DFT results

crystal  functional  remark  result
C on S's site in free-standing monolayer 1T-SnS2  HSE06  not checked against measurements  formation energy when neutral (from graphite and α-S) 5.00 eV
Mo_Se defect in a free-standing 2H-WSe2 monolayer  r2SCAN+rVV10  a lower bound, as the guest's own compounds aren't counted; not checked against measurements  formation energy when neutral (W-rich, with Mo from bcc Mo) 4.42 eV; formation energy when neutral (Se-rich, with Mo from bcc Mo) 5.23 eV
Ti_W+V_S defect complex in free-standing 2H-WS2 single layer  HSE06  a lower bound, as the guest's own compounds aren't counted; not checked against measurements  formation energy when neutral (W-rich, with Ti from hcp Ti) 1.17 eV; formation energy when neutral (S-rich, with Ti from hcp Ti) -0.20 eV
an adatom of Ru on free-standing monolayer 2H-MoS2  rev-vdW-DF2  not checked against measurements  formation energy when neutral (from hcp Ru) 3.96 eV
O_S point defect in suspended monolayer 1T-PtS2  HSE06  a hybrid suits the metal reservoir poorly; not checked against measurements  formation energy when neutral (from O2 gas and α-S) 0.41 eV
Bi_O in free-standing monolayer BiOCl  rev-vdW-DF2  the same atoms are lower as another defect; not checked against measurements  formation energy when neutral (from solid Bi and O2 gas) 7.34 eV
Si on B's site beside a vacancy of N in free-standing monolayer h-BN  rev-vdW-DF2  not checked against measurements  formation energy when neutral (from diamond-structure Si, α-B and N2 gas) 7.17 eV
Sn_Se point defect in suspended monolayer 1T-SnSe2  HSE06  depends on the cell's size; not checked against measurements  formation energy when neutral (from α-Sn and solid Se) 1.21 eV; formation energy when neutral (Sn-rich) 0.60 eV; formation energy when neutral (Se-rich) 2.42 eV
Te_W defect in a free-standing 2H-WTe2 monolayer  HSE06  not checked against measurements  formation energy when neutral (from solid Te and bcc W) 3.78 eV; formation energy when neutral (W-rich) 3.97 eV; formation energy when neutral (Te-rich) 3.39 eV
vacancy of Pd in free-standing monolayer PdS2 (pentagonal)  HSE06  a hybrid suits the metal reservoir poorly; not checked against measurements  formation energy when neutral (from fcc Pd) 3.37 eV; formation energy when neutral (S-rich) 2.08 eV; formation energy when neutral (Pd-rich) 3.37 eV
V_Mo point defect in a suspended 2H-MoTe2 monolayer  HSE06  not checked against measurements  formation energy when neutral (from bcc Mo) 4.17 eV; formation energy when neutral (Mo-rich) 4.17 eV; formation energy when neutral (Te-rich) 3.17 eV
O_ads on the Se surface of free-standing monolayer 2H-MoSSe (Janus)  r2SCAN+rVV10  not checked against measurements  formation energy when neutral (from O2 gas) 0.33 eV
Bi_Se in free-standing monolayer InSe  rev-vdW-DF2  a lower bound, as the guest's own compounds aren't counted; not checked against measurements  formation energy when neutral (In-rich, with Bi from solid Bi) 1.31 eV; formation energy when neutral (Se-rich, with Bi from solid Bi) 2.20 eV
an adatom of Ru on free-standing monolayer 2H-MoSe2  r2SCAN+rVV10  the same atoms are lower as another defect; not checked against measurements  formation energy when neutral (from hcp Ru) 4.20 eV
Zn_Ge in free-standing puckered monolayer GeSe  r2SCAN+rVV10  a lower bound, as the guest's own compounds aren't counted; not checked against measurements  formation energy when neutral (Ge-rich, with Zn from hcp Zn) -0.65 eV; formation energy when neutral (Se-rich, with Zn from hcp Zn) -0.82 eV
vanadium on Hf's site beside a vacancy of S in free-standing monolayer 1T-HfS2  rev-vdW-DF2  a lower bound, as the guest's own compounds aren't counted; not checked against measurements  formation energy when neutral (Hf-rich, with V from bcc V) 2.52 eV; formation energy when neutral (S-rich, with V from bcc V) 0.16 eV
vanadium on Pt's site in free-standing monolayer 1T-PtSe2  rev-vdW-DF2  a lower bound, as the guest's own compounds aren't counted; not checked against measurements  formation energy when neutral (Pt-rich, with V from bcc V) -0.32 eV; formation energy when neutral (Se-rich, with V from bcc V) -1.20 eV
OH on P's site in free-standing monolayer phosphorene  r2SCAN+rVV10  not checked against measurements  formation energy when neutral (from O2 gas, H2 gas and black P) -1.58 eV; formation energy when neutral (with P from the monolayer itself and the rest from the elements) -1.49 eV
N_Se in free-standing puckered monolayer SnSe  rev-vdW-DF2  a carrier spreads over the cell; a lower bound, as the guest's own compounds aren't counted; not checked against measurements  formation energy when neutral (Sn-rich, with N from N2 gas) 1.64 eV; formation energy when neutral (Se-rich, with N from N2 gas) 2.32 eV
Cr on Hf's site in free-standing monolayer 1T-HfSe2  rev-vdW-DF2  depends on the cell's size; a lower bound, as the guest's own compounds aren't counted; not checked against measurements  formation energy when neutral (Hf-rich, with Cr from bcc Cr) 2.87 eV; formation energy when neutral (Se-rich, with Cr from bcc Cr) -0.95 eV
Br_S in free-standing monolayer GaS  rev-vdW-DF2  a lower bound, as the guest's own compounds aren't counted; not checked against measurements  formation energy when neutral (Ga-rich, with Br from solid Br) 0.41 eV; formation energy when neutral (S-rich, with Br from solid Br) 1.68 eV
an adatom of O on free-standing monolayer GeS (puckered)  rev-vdW-DF2  the same atoms are lower as another defect; depends on the cell's size; not checked against measurements  formation energy when neutral (from O2 gas) -1.30 eV
a vacancy on an inner site of N in free-standing monolayer MoSi2N4  r2SCAN+rVV10  not checked against measurements  formation energy when neutral (from N2 gas) 4.46 eV
Nb_Ti in free-standing monolayer TiS3  HSE06  a lower bound, as the guest's own compounds aren't counted; not checked against measurements  formation energy when neutral (Ti-rich, with Nb from bcc Nb) 0.76 eV; formation energy when neutral (S-rich, with Nb from bcc Nb) -3.72 eV